Computed values

Compound & Space group & Functional & Result \\
\hline
InGa2Sb3 & Imm2 & PBE & softest optical mode frequency at q = 0 (negative if unstable) 44.46 1/cm \\
CoCu & P-6m2 & PW91 & softest optical mode frequency at q = 0 (negative if unstable) 96.40 1/cm \\
TaNiAl2 & I-4m2 & PET-OMat-S (machine-learned potential) & softest optical mode frequency at q = 0 (negative if unstable) 131.4 1/cm \\
InScO3 & R3c & PBEsol & softest optical mode frequency at q = 0 (negative if unstable) 139.3 1/cm \\
magnesium titanium trioxide (MgTiO3) & C2/m & rigid-ion Morse (force field) & softest optical mode frequency at q = 0 (negative if unstable) 112.2 1/cm \\
HfPtS4 & P2/m & PBE+D3(BJ) & softest optical mode frequency at q = 0 (negative if unstable) -83.94 1/cm \\
AuAlTe2 & P3m1 & PET-OMat-S (machine-learned potential) & softest optical mode frequency at q = 0 (negative if unstable) 31.67 1/cm \\
MnNiS2 & R-3m & LDA & softest optical mode frequency at q = 0 (negative if unstable) 97.90 1/cm \\
Pb6SeTe5 & P-3m1 & MACE-MPA-0 (machine-learned potential) & softest optical mode frequency at q = 0 (negative if unstable) 21.63 1/cm \\
ScInN2 & R-3m & PBE & softest optical mode frequency at q = 0 (negative if unstable) 124.4 1/cm; average high-frequency dielectric constant 9.219; long-wavelength index of refraction (isotropic average) 3.036; refractive index difference ne − no -0.071 \\
InGaSSe & R3m & PET-MAD-S 1.6+D3(BJ) (machine-learned potential) & softest optical mode frequency at q = 0 (negative if unstable) 50.44 1/cm \\
Si3C2Ge & P3m1 & PBEsol & softest optical mode frequency at q = 0 (negative if unstable) 85.72 1/cm \\
RuCuAl4 & P4/mmm & PET-OMAD-S (machine-learned potential) & softest optical mode frequency at q = 0 (negative if unstable) 129.2 1/cm \\
HfPt2Se5Te & Cm & PBEsol & softest optical mode frequency at q = 0 (negative if unstable) 53.21 1/cm \\
Sc3Ga2N5 & C2/m & SevenNet-0 (machine-learned potential) & softest optical mode frequency at q = 0 (negative if unstable) 149.9 1/cm \\
HfTiC & R3m & SevenNet-0 (machine-learned potential) & softest optical mode frequency at q = 0 (negative if unstable) 186.1 1/cm \\